Simulation summary

r2SCAN meta-GGA predicts that GeVO4 (I41md, no. 109) has a formation energy from the elements of -2.22 eV atom⁻¹.
r2SCAN meta-GGA predicts that BaCuGe (P-6m2, no. 187) has a formation energy from the elements of -0.41 eV atom⁻¹.